Compound  Symmetry  System  Functional  Density of states N(E) averaged over approximately E_F ± 0.4 eV [states/eV per atom]
hexagonal CaYPt4Sn2  No. 187  Ag replacing Pt (Ag_{Pt}) (next to 3 Ca, 4 Pt, 3 Sn and 1 Y), substituted fraction x = 1/16  r2SCAN-L  0.466
InSnBi  P3m1  -  HSE06 hybrid DFT  0.385